- non-crystalline Al2O3, reaction Al-O + NH3 → Al-NH2 + H-O of one molecule with one Al-O bond, reaction at one typical 1.91 Å bond, where the attacked Al has 5 O ligands and the departing O binds 4 Al at 91°, 92° and 156° to that bond: r²SCAN on r²SCAN+rVV10 geometries (remark: barely checked against measurements; a learned potential made the glass; other bonds change too; probably about 0.2 eV too low, to judge by coupled cluster on molecules; the search is unsure in glasses with a metal; includes the molecule's move from another atom, where it may react more easily; the attacked bond doesn't fully break; the starting state may be no true minimum) barrier to reaction from the molecule's energetically most favourable state beside the bond 1.65 eV
- bare Ru(0001), (2,4-dimethylpentadienyl)(ethylcyclopentadienyl)ruthenium adsorbed on a full inhibitor layer of butylphosphonic acid (bound by BuPO3H2 → PC4H10O3* + ½ H2; 5.7 per nm²), 1.57 nm² cell, gas at 10 Pa: transition-state theory on rev-vdW-DF2//r²SCAN+rVV10 (remark: not checked against measurements; the reference layer relaxed to a lower form; with estimated vibrations) log10(θ) at adsorption-desorption equilibrium for the intact molecule, 250 °C, reactions ignored -10.7
- grain boundary diffusion of Cl in bcc Mo along the Σ3(112)[1-10] symmetric tilt boundary: RPBE (remark: the same calculation in r2SCAN missed its lab check) E_segr vs the solute in its ground-state site in bulk Mo (<0 = bound) -0.55 eV
- amorphous WO3 with 4.1 × 10¹⁴ OH/cm² (model of W native oxide), reaction Ru(tmm)(CO)3 → Ru(tmm)(CO)2* + CO (Ru(tmm)(CO)3 = tricarbonyl(trimethylenemethane)ruthenium), 1.46 nm² supercell: r²SCAN+rVV10 (remark: not checked against measurements; one patch of a glass that a learned potential made) reaction energy with the products still adsorbed, referenced to the separated reactants 0.60 eV, overall energy change of reaction from isolated reactants to isolated products 0.75 eV, product desorption energy 0.15 eV